{"formula": "RhNb", "sg": "Pmma", "xc": "GGA-PBE", "density [g/cm³]": 10.19, "energy above competing phases [meV/atom]": 21, "cohesive energy [eV/atom]": 6.76, "states at Fermi level [per eV per atom]": 1.01}
{"formula": "chromium ferrite", "sg": "Imma", "xc": "r²SCAN", "density [g/cm³]": 5.18, "energy above competing phases [meV/atom]": 12, "cohesive energy [eV/atom]": 5.34, "states at Fermi level [per eV per atom]": 0.41}
{"formula": "InMnY", "sg": "Amm2", "xc": "r²SCAN", "density [g/cm³]": 6.09, "cohesive energy [eV/atom]": 3.60, "states at Fermi level [per eV per atom]": 0.299}
{"formula": "Ag5Tl3Se4", "sg": "Pm", "xc": "GGA-PBE", "density [g/cm³]": 7.86, "energy above competing phases [meV/atom]": 28, "cohesive energy [eV/atom]": 2.61}
{"formula": "NaCl-type tin monosulfide", "xc": "r²SCAN+rVV10", "density [g/cm³]": 5.19, "cohesive energy [eV/atom]": 3.70, "states at Fermi level [per eV per atom]": 0.01, "measured": "SnS (Pnma): cohesive energy = 682 kJ/mol, or 3.53 eV per atom (heats of formation); SnS (herzenbergite, GeS type, Pnma): density = 5.197 g/cm³ (298 K, X-ray diffraction)"}
{"formula": "EuRh5H2", "sg": "Cmmm", "xc": "r²SCAN", "density [g/cm³]": 10.39, "energy above competing phases [meV/atom]": 124, "cohesive energy [eV/atom]": 4.46, "states at Fermi level [per eV per atom]": 1.04}
{"formula": "sodium cuprate(III)", "sg": "C2/m", "xc": "r²SCAN+rVV10", "density [g/cm³]": 4.43, "energy above competing phases [meV/atom]": -87, "cohesive energy [eV/atom]": 3.93}
{"formula": "NiYb2BaO5", "sg": "Immm", "xc": "r²SCAN+U", "density [g/cm³]": 8.66, "energy above competing phases [meV/atom]": 19}
{"formula": "OsVB8", "sg": "P21212", "xc": "GGA-PBE", "density [g/cm³]": 6.77, "energy above competing phases [meV/atom]": 87, "cohesive energy [eV/atom]": 6.58, "states at Fermi level [per eV per atom]": 0.10}
{"formula": "CoO", "sg": "P63/mmc", "xc": "r²SCAN+U", "density [g/cm³]": 6.41, "energy above competing phases [meV/atom]": 35, "measured": "CoO (halite, Fm-3m): density = 6.45 g/cm³ (calculated from molar volume)"}
{"formula": "Na2SnSe3", "sg": "C2/m", "xc": "r²SCAN", "density [g/cm³]": 4.53, "energy above competing phases [meV/atom]": -13, "cohesive energy [eV/atom]": 3.11, "measured": "Na2SnSe3 (monoclinic): density = 3.92 g/cm³ (experimental density)"}
{"formula": "Cu2Se", "sg": "Cmcm", "xc": "r²SCAN", "density [g/cm³]": 6.40, "cohesive energy [eV/atom]": 3.52, "states at Fermi level [per eV per atom]": 0.034, "measured": "Cu2Se (cubic C1, Fm-3m): density = 6.84 g/cm³; Cu2Se (phase not stated): cohesive energy = 3.34 eV per atom (heats of formation)"}
{"formula": "YOsSi", "sg": "P4/nmm", "xc": "GGA-PBE", "density [g/cm³]": 8.75, "energy above competing phases [meV/atom]": 9, "cohesive energy [eV/atom]": 6.39, "states at Fermi level [per eV per atom]": 0.69}
{"formula": "Sn5GeAs4", "sg": "P3m1", "xc": "r²SCAN", "density [g/cm³]": 5.42, "cohesive energy [eV/atom]": 3.19, "states at Fermi level [per eV per atom]": 0.01}
{"formula": "TaB3", "sg": "R-3m", "xc": "GGA-PBE", "density [g/cm³]": 9.86, "energy above competing phases [meV/atom]": 12, "cohesive energy [eV/atom]": 7.21, "states at Fermi level [per eV per atom]": 0.07}
{"formula": "RuSrKO4", "sg": "P4/nmm", "xc": "r²SCAN", "density [g/cm³]": 4.93, "energy above competing phases [meV/atom]": -27, "cohesive energy [eV/atom]": 4.84}